Computed values

Li3SbBr6 (C2/m) / r²SCAN+rVV10, calibrated / isomer shift of ¹²¹Sb: -9.83 mm/s